yttrium chromite (100)/indium fluoride (10-14)
functional: r2SCAN+rVV10
work of interfacial separation: 2.92 J/m²
shortest interatomic distance across the interface: 2.00 Å
interfacial dipole: -1.69 eV